Calculated properties

Sr7Nb2O12 (space group R32), (10-11) surface by r²SCAN → surface energy 1.03 J/m²
KIn$_{2}$ (space group Imma) by r2SCAN+rVV10 → mean surface energy of the equilibrium shape 0.45 J/m², share of the equilibrium shape on its main form of face 59 %, flatness of the equilibrium shape 1.06, elongation of the equilibrium shape 1.45, sphericity of the equilibrium shape 0.88, formation energy of a 5 nm particle -0.143 eV per atom
Hf$_{2}$TiTa$_{2}$OsAu$_{2}$ (001) (space group Pmma) by PBEsol → surface energy 1.65 J/m²
α-Bi2O2(SeO3) (space group Aem2) by DD-RSH-CAM with spin-orbit coupling → calculated excess of the least direct gap over the band gap by DD-RSH-CAM 0.05 eV
HfZnGa2 (space group I4/mmm) by r²SCAN → shear modulus 66 GPa, Young's modulus 165 GPa
MgSc$_{2}$O$_{4}$ (space group R3m) by HSE06 → calculated band gap 5.91 eV
Ca$_{2}$ScAlO$_{5}$ (space group Pnma) by HSE06 → volume 12.7 Å³ per atom
AcRhO3 (space group Pnma), (201) surface by r2SCAN+rVV10 (remark: from the mean of two faces 0.8 eV apart) → semilocal ionisation energy 3.77 eV, semilocal electron affinity 3.07 eV
Ni$_{2}$RuW$_{3}$O$_{12}$ (space group Cmm2) by r²SCAN → volume 10.7 Å³ per atom
CuAlP$_{2}$Se$_{6}$ (space group R3) by vdW-DF3-opt2 → volume 22.9 Å³ per atom
Sc$_{3}$Mg$_{8}$Al (space group P$\bar{3}$m1) by r²SCAN (remark: the magnetic order is undecided) → largest atomic moment 0.32 μB, magnetisation 0.07 T, size of the spin polarisation at Fermi level 12 %, lead of parallel spins over the best other order 2 meV per magnetic atom
CaMgS$_{2}$ (space group R$\bar{3}$m) by r2SCAN+rVV10, without spin-orbit coupling, at 300 K → density-of-states mass of the electrons 1.12 mₑ, density-of-states mass of the holes 0.85 mₑ
LiInHf2S6 (space group I41/amd) by r2SCAN+rVV10 → calculated band gap 1.71 eV
Pb$_{4}$Mg$_{2}$Nb$_{3}$SbO$_{20}$ (space group Amm2) by r²SCAN → volume 12.5 Å³ per atom
Li$_{6}$MgO$_{4}$ (space group Fd$\bar{3}$m) by r²SCAN → volume 9.2 Å³ per atom
Ti$_{2}$TaP$_{6}$TeO$_{24}$ (space group R3) by r2SCAN, harmonic → lowest optical phonon at Γ (negative if imaginary) by r2SCAN 61 cm⁻¹, highest phonon at Γ without the LO shift by r2SCAN 1293 cm⁻¹, lowest phonon among the waves that double the cell (negative if imaginary) by r2SCAN 39 cm⁻¹, most imaginary phonon (negative, or 0 if there is none) by r2SCAN 0 cm⁻¹, top of the phonon spectrum by r2SCAN 1297 cm⁻¹, mean phonon frequency by r2SCAN 500 cm⁻¹